## pristine Al(111), surface Al atom (bonded to 8 Al, and to N of the adsorbate; 0.1 Å above the adsorbate-free surface's top heavy atom; one of 2 alike) beside intact adsorbed NO, adsorbate coverage of 0.91 per nm²
r2SCAN ΔSCF on r2SCAN+rVV10 geometries results
remark: its lab check passed, but had no case like this; at best metastable, as a reacted form is lower
Al 2p3/2 BE (vs. E$_{F}$, one-point calibration to experiment): 72.75 eV
XPS chemical shift of Al 2p3/2 from the substrate component: 0.10 eV
Al 2p3/2 initial-state shift vs. the substrate line: -0.04 eV
core-hole screening contribution to the Al 2p3/2 BE shift relative to the substrate signal: 0.14 eV

## AlN(0001) with 0.75 F per top-layer Al atom, surface Al atom (bonded to 3 N and F; 1.8 Å below the adsorbate-free surface's top heavy atom) beside intact adsorbed HF, adsorbate coverage of 1.00 per nm²
r2SCAN ΔSCF on r2SCAN+rVV10 geometries results
remark: its lab check passed, but had no case like this; the slab has an unscreened polarization field; partly dissociated, with a bond stretched by over 18%; the slab's own field lowers the top's lines by roughly 0.55 eV against the substrate's; its calibration, in a metal, may not carry over; a bond of the surface opens
E$_{B}$(Al 2p3/2) (adsorbate-free surface E$_{vac}$ = 0, calibrated to one experimental line): 81.02 eV

## clean (1$\bar{1}$02) face of Al$_{2}$O$_{3}$ in the alpha phase, surface Al atom (bonded to 5 O, and to Cl of the adsorbate; 0.3 Å below the adsorbate-free surface's top heavy atom) beside intact adsorbed SiMe3Cl, adsorbate coverage of 0.82 per nm²
r2SCAN ΔSCF on r2SCAN+rVV10 geometries results
remark: its lab check passed, but had no case like this; its calibration, in a metal, may not carry over; at best metastable, as a reacted form is lower
E$_{B}$(Al 2p3/2) (adsorbate-free surface E$_{vac}$ = 0, calibrated to one experimental line): 79.41 eV